DFT results

Nb₂YSi₂ (space group P4/mbm, No. 127) by r²SCAN → enthalpy of formation -0.70 eV atom⁻¹
SrFeTeO6 (space group C2) by r2SCAN+U → volume 13.7 Å3/atom
ordered Sc₀.₅Al₀.₅N (space group P6₃mc, No. 186) by HSE06 → computed minimum direct band gap 4.64 eV, density 3.68 g/cm3, energy above the convex hull of competing phases 214 meV per atom
MnCaC (space group P4/nmm, No. 129) by r²SCAN → density 3.62 g/cm3, cohesion energy 4.41 eV atom⁻¹, density of states at the Fermi level 0.239 per eV per atom